a-Si$_{3}$N$_{4}$ surface at coverages of 4.3 nm⁻² for NH$_{2}$ and 4.3 nm⁻² for NH, etch step (*N)SiF3 + HF(g) → *NH + SiF4(g) (HF breaking the last Si-N back bond, with a neighbouring group of the surface as the proton's relay; once the site has reacted with 2 HF), Si site, reactant r(Si-F) = 1.57, 1.58, 1.59 Å and r(Si-N) = 1.68 Å, rupture of the 1.68 Å bond, A$_{cell}$ = 1.16 nm² by r2SCAN+rVV10 (remark: one patch of a glass that a learned potential made; one site of one small amorphous model; the reference surface relaxed to a lower form; the surface is metastable, as it has a lower form) => E$_{HOMO}$ − E$_{vac}$ of the slab before reaction -5.09 eV, vacuum-referenced lowest unoccupied eigenvalue of the slab prior to the step -0.93 eV